Calculated properties

## Hf6ZrC3N4 (C2/m), neutral N vacancy (next to 3 Hf and 3 Zr), 42-atom cell
r²SCAN+SOC results
density of states within about 0.4 eV of the Fermi level: 0.218 states/eV per atom

## AgSbSe(010) surface (No. 62), t_film = 6.4 Å
DFT-HSE06 results
electron affinity: 3.98 eV